Simulation summary

## gaseous Fe(CO)3(NMe3), name: tricarbonyl(trimethylamine)iron
ωB97M-V//ωB97X-D3(BJ) results
remark: not checked against measurements; spin-contaminated
vertical first electron affinity: 0.09 eV
electron affinity (adiabatic): 0.53 eV
vertical detachment energy of the anion: 1.10 eV

## first transition state in the aqueous cleavage of the Si-Si bond of Si(OSiH3)(SiH3)2-SiH3 (a cluster model of silicon under its native oxide) by HF, 3 further explicit waters, etchant at 1 mol/L, associative path; at this point: Si-F forms and 2 H transfers
B3LYP-D4/C-PCM results
Si–Si(leaving group) distance: 2.349 angstrom
magnitude of the imaginary wavenumber: 316 cm^-1
bond-forming Si–F distance: 2.106 angstrom
angle θ between the incipient bond and the bond to the leaving group (LG): 80 °

## GaAs(100)-(2×2), ending in As dimers with one H each, surface As atom (bonded to H, As and 2 Ga; 0.4 Å below the surface's top heavy atom; one of 4 alike)
r²SCAN ΔSCF on r²SCAN+rVV10 geometries results
remark: its lab check passed, but had no case like this; its calibration, in a metal, may not carry over
As 3d5/2 binding energy (referenced to the vacuum level, calibrated to one measured line): 46.29 eV

## HCN* → CN* + H* on the Si-terminated TaSi2(10-12) surface
harmonic transition-state theory on r²SCAN+rVV10//rev-vdW-DF2 results
remark: the same calculation in rev-vdW-DF2 missed its lab check on barriers; the surface itself rearranges
log10(kf/s⁻¹) at 200 °C: 3.1
log10(kf/s⁻¹) at 300 °C: 5.0
log10(kf/s⁻¹) at 400 °C: 6.4
log10 of the reverse rate coefficient in s⁻¹ per surface site at 300 °C, for unit coverages of the reacting species: 6.6
log10 of the fraction of gas-phase collisions with the surface that lead to reaction at 300 °C: 0.0

## cyclo[CCCHCHCH] adsorbed on Si-terminated C49-TiSi2(021) (axes a < c < b)
rev-vdW-DF2 results
smallest bond length between C of the adsorbate and Si of the surface: 1.90 angstrom
smallest bond length between C of the adsorbate and Ti of the surface: 2.43 angstrom
longest intra-adsorbate C-C bond length: 1.51 angstrom
largest C-H bond length inside the adsorbate: 1.10 angstrom

## amorphous In-Ga-Zn oxide (In:Ga:Zn = 1:3:6), O atom (of a hydroxyl; neighbours Zn at 1.98 Å (which has 5 O), Ga at 2.02 Å (5 O); H at 0.964 Å; 0.96 Å from the defect) at interstitial H (charge -1; as a hydroxyl; nearest metals Zn at 2.5 Å, Ga at 2.5 Å, In at 2.6 Å, Zn at 2.6 Å and Zn at 2.9 Å)
HSE06 ΔSCF on r²SCAN geometries results
remark: a learned potential made the glass; metals trap two of the electrons, and in HSE06 such forms are almost never as stable as charge +1; includes a lasting rearrangement of the glass; without the cell's charged background, about 0.2 eV higher per unit of positive charge
oxygen 1s core-level binding energy minus its mean value in the film without defects: 0.51 eV

## 4H-SiC in P63mc, P on Si's site next to a vacancy of C, 4H polytype, charge 0, spin 1/2, on the quasi-cubic site of C and the quasi-cubic site of Si, about Cs symmetry
DD-PBE0 on HSE06 geometries results
N↑ − N↓ summed over all C atoms: 0.29 electrons
N↑ − N↓ summed over all P atoms: 0.03 electrons
N↑ − N↓ summed over all Si atoms: 0.68 electrons

## non-crystalline In–Ga–Zn oxide with [In]:[Ga]:[Zn] = 2:2:1, 14 Zn atoms, non-defective cell, melt-quench realization 6
r2SCAN meta-GGA results
remark: such values missed their lab check; a learned potential made the glass
mean absolute ⁶⁷Zn quadrupolar coupling constant C_Q over all sites: 20.4 MHz
⁶⁷Zn QCC C_Q (mean magnitude over the 8 atoms with oxygen coordination number 4): 19.9 MHz
⁶⁷Zn QCC C_Q (mean magnitude over the 5 atoms with oxygen coordination number 5): 22.1 MHz

## dried amorphous SiO2, with strained, exposed Si and 1.4 free OH per nm², C atom (bonded to 3 H and C; C-C 1.48 Å) of intact adsorbed acetone, coverage 0.69 per nm²
HSE06 ΔSCF on r²SCAN+rVV10 geometries results
remark: not checked against measurements; one small patch, and a learned potential made the glass; the surface is metastable, as it has a lower form; at best metastable, as a reacted form is lower; less sure, as electrons probably drifted into a level that the hole pulls down
core-level C 1s binding-energy shift (relative to C bonded to 3 H and C in gaseous acetone): 1.49 eV

## a single Cu adatom on Cu(111) with Mo in a quarter of its top layer
RPBE results
remark: the same calculation in r2SCAN+rVV10 missed its lab check on metal adatoms; the added element's arrangement is assumed
adatom adsorption energy, E_ads = E(slab+atom) − E(slab) − E(atom): -2.457 eV

## dissociative attachment process e + CClI3 → I⁻ + CClI2 in the gas phase
r²SCAN-D4//ωB97X-D3(BJ) results
remark: not checked against measurements
0 K thermochemical limit for the reaction: -1.65 eV

## an N dangling bond (backed by two Si) near the interface of Si3N4 on Si(001), 1.6 Å into the amorphous Si3N4 from interface 1, total charge 0, reaction: N• + H2 → N-H + H
r²SCAN+rVV10 + transition-state theory with a kT/h prefactor results
remark: one path at one site in one model; the bonds that change differ from those named; not checked against measurements
log10 of the ZPE-corrected forward rate constant in s⁻¹ at 125 °C: -1.2
log10 of the ZPE-corrected forward rate constant in s⁻¹ at 400 °C: 4.8
log10(k_reverse [s⁻¹]) at 125 °C, incl. ZPE: 3.9
log10(k_reverse [s⁻¹]) at 400 °C, incl. ZPE: 7.8

## perovskite-phase LaScO3, (110) epilayer, +2% equibiaxial strain, Pnma
r²SCAN+rVV10 results
remark: not checked against measurements
effective co-ordination number of scandium: 6
maximum Sc displacement from the ideal position: 0.00 angstrom
maximum O displacement from the ideal position: 0.58 angstrom

## Ni in No. 225, solute Ag on the (111) surface, hcp-site adsorption of Ag on the 12.0 Å wide terraces of unreconstructed (557), A steps ({100} microfacets), 1 adatom per 7.3 Å of step
DFT (PBEsol) results
height h above the ideal (unrelaxed) terrace: 2.05 angstrom
minimum Ag-Ni distance: 2.53 angstrom

## Si3Ge:N (P-4m2, 12.5% of Ge sites, [N] = 1.5×10²¹ cm⁻³), ordered alloy, periodic array of neutral dopants, at the undoped r2SCAN lattice, site symmetry m, no spin-orbit coupling
HSE06 on r²SCAN geometries results
remark: not checked against measurements
theoretical EC − EV of the undoped host: 0.905 eV

## Hacac adsorbed on Si-terminated PtSi(011) (axes b < a < c), Hacac: acetylacetone (enol)
rev-vdW-DF2 results
smallest bond length between O of the adsorbate and Si of the surface: 1.68 angstrom
smallest bond length between C of the adsorbate and Si of the surface: 1.99 angstrom
longest intra-adsorbate C-C bond length: 1.52 angstrom
largest C-O bond length inside the adsorbate: 1.42 angstrom